DFT results

formula; space group; system; theory; remark; result; experimental value
ordered Mg₀.₂₅Cd₀.₂₅Zn₀.₅Se₀.₂₅Te₀.₇₅; #6; -; PBE; -; ΔHf -0.60 eV per atom; -
Hg₂Sr₃; #127; -; MACE-MPA-0 (machine-learned potential); -; volume per atom 36.7 Å³/atom; -
ilmenite-type NiMnO₃; #148; (0001)-oriented surface, t_film = 18.2 Å; PBEsol; not the ground state; work function φ 5.07 eV; -
hcp Li; P63/mmc; (0001) surface, 5.1 Å film; LDA; -; work function φ 3.45 eV; Li (phase not stated): work function = 2.9 eV (relatively uncertain value, field emission)
ordered Cs₀.₇₅K₀.₂₅Cl₀.₅I₀.₅; #139; -; PBEsol; doubtful; directional harmonic mean hole mass ⟨1/mh*⟩⁻¹ 1.040 m₀; -
Si₂CGe; #115; Ge-site As (As_Ge), site fraction 1/8; PBE; -; "lattice constant a 3.484 angstrom; lattice constant c 5.093 angstrom; average bond length at the dopant site (4 nearest neighbors) 2.358 angstrom; relative change in volume per atom 0.180 %"; -
tetragonal SiS₂; #122; -; PBE; -; calculated smallest direct gap 3.126 eV; -
Ta₂Na₂S₅O; #139; -; SevenNet-l3i5 (machine-learned potential); -; ΔHf -1.13 eV per atom; -
AuPTeI; Pmc21; -; PBEsol; -; electronic DOS in a window of about ±0.4 eV centered on the Fermi energy 0.434 states/eV per atom; -
ordered IrPdGe₀.₅Si₀.₅; #156; -; PBE; -; "lattice constant a 4.120 angstrom; lattice constant c 6.202 angstrom; ρ_calc 12.72 g/cm^3; average nearest-neighbor distance 2.486 angstrom; minimum distance between any two atoms 2.447 angstrom"; -
GeSi2N4; P21/m; (010) surface, 7.4 Å film; GLLB-SC; -; calculated band-gap energy 2.51 eV; -
In₆PAs₅; #6; As-site Sb (Sb_As) (site 4 of 5), site fraction 1/10; HSEsol; -; "calculated largest eigenvalue gap in the neighborhood of the Fermi level 0.294 eV; calculated E_LUMO − E_HOMO 0.294 eV"; -
β-Si₃N₄; #176; (0001)-oriented surface, t_film = 7.3 Å; PBE; -; surface energy per unit area 2.68 J m-2; Si3N4 (phase not stated): mean surface energy = 1.8 J/m² (powder, clean, not oxidised)
ordered Cd₀.₄Zn₀.₆Se₀.₈Te₀.₂; #44; -; PBE; -; bulk modulus B 49 GPa; -
ordered In₀.₈Al₀.₂P₀.₆As₀.₄; #160; -; r²SCAN+rVV10; doubtful: it includes the strain energy of another functional's geometry; ΔHf -0.40 eV per atom; -
L10-ordered GaMn; -; (110)-oriented surface, t_film = 15.3 Å; PBEsol; -; calculated band-gap energy 0.00 eV; -